DFT results

## MgTaCo2 in P4/mmm
DFT (r2SCAN) results
remark: without LO-TO splitting
highest optical phonon frequency at Γ: 299 cm⁻¹

## L12 zirconium trialuminide in Pm-3m, cubic
vdW-DF3-opt2 results
remark: without LO-TO splitting
highest optical phonon frequency at Γ: 323 cm⁻¹

## ordered Ba0.25Sr0.75O in Pm-3m, cubic, +2% biaxial (001) strain at constant perpendicular cell length
DFT (r2SCAN) results
remark: without LO-TO splitting
highest optical phonon frequency at Γ: 303 cm⁻¹

## YPt3P in P4mm, -3% biaxial strain in the (001) plane, other dimensions held
hybrid DFT (HSE06) results
remark: without LO-TO splitting
highest optical phonon frequency at Γ: 493 cm⁻¹

## Zr2TiN in Immm, orthorhombic
PET-MAD-S 1.6 (machine-learned potential) results
remark: without LO-TO splitting
highest optical phonon frequency at Γ: 638 cm⁻¹

## LaYCuZn in F-43m, on the lattice of LaYAgZn
AM05 results
remark: without LO-TO splitting
highest optical phonon frequency at Γ: 136 cm⁻¹

## Zn3Hg4Se2Te5 in R3m, rhombohedral, +0.8% equibiaxial strain in (11-20)
Stillinger-Weber (force field) results
remark: without LO-TO splitting
highest optical phonon frequency at Γ: 291 cm⁻¹

## MnTeF in P3m1
DFT (LDA) results
remark: not the ground state; without LO-TO splitting
highest optical phonon frequency at Γ: 271 cm⁻¹